formula  case  theory  remark  ¹¹⁵In quadrupole coupling C_Q (eQV_zz/h) [MHz]
non-crystalline InGaZnO4  In atom (bonded to 6 O; 3.70 Å from the defect) at an O vacancy (charge +2; the missing O was bonded to 3 In and 1 Zn; nearest metals In at 2.1 Å, Zn at 2.2 Å, In at 2.4 Å, In at 2.9 Å and Ga at 3.0 Å)  HSE06 on r2SCAN geometries  such values missed their lab check, which had only other elements; a learned potential made the glass  188